[r2SCAN+rVV10//rev-vdW-DF2] the reaction cyclo[CCHCHCHCH]* → cyclo[CCCHCHCH]* + H* on Co/Si-terminated CoSi(100) (remark: not checked against measurements; the slab's lower magnetic state isn't used): reaction energy (each species adsorbed separately) = 0.56 eV
[DFT (PBEsol)] Si(001)-2×1 with all other surface sites capped by H, band of the antisymmetric Si-H stretch of SiH3 bonded to Ge (4 modes per cell) at the reacting site after the step Si2H6(g) → SiH3* + SiH3* (at the two atoms of one dimer (bare Ge and bare Ge)), cell area 2.4 nm² (remark: the product may have lower forms): mean length of the stretching bonds = 1.499 Å
[optB88-vdW//r2SCAN+rVV10] amorphous HfO2 surface with an OH density of 6.7 nm⁻², reaction O-H* + Hf(MeCp)2Me(OMe) → O-Hf(MeCp)2Me* + MeOH (Hf(MeCp)2Me(OMe) = methoxo(methyl)bis(methylcyclopentadienyl)hafnium) at a full inhibitor layer of butylphosphonic acid (bound by BuPO3H2 + OH* → PC4H10O3* + H2O; 3.3 per nm²), 1.19 nm² supercell (remark: not checked against measurements; a spectator ligand has slipped on or left its metal; one patch of a glass that a learned potential made): reaction energy (from the separated reactants to the adsorbed products) = 1.93 eV, reaction energy (from the separated reactants to the separated products) = 1.68 eV
[DD-PBE0 on HSE06 geometries] wurtzite AlN [P6_3mc, No. 186], substitutional arsenic on the aluminum site (As_Al), charge +1, spin 1/2, about Cs symmetry, nucleus: Al with 4 N at 1.88 to 1.90 Å, 4.68 Å from the atom with the most spin, mean of 2 alike (remark: this charge is never the stable one; rough, as it's sensitive to the k-mesh; the isotropic part lacks core polarization): isotropic ²⁷Al hyperfine coupling a = 7.75 MHz, axial ²⁷Al hyperfine coupling b (A∥ = a + 2b) = 0.33 MHz